GaAl4Sb5 (Imm2, no. 44) by r2SCAN+rVV10 => principal EFG component Vzz at the Ga site 0.049 ×10²¹ V/m², ηQ(Ga) 0.59, Ga quadrupolar coupling constant CQ (absolute value) 0.203 MHz, Ga NQR frequency ν_NQR (highest line) 0.107 MHz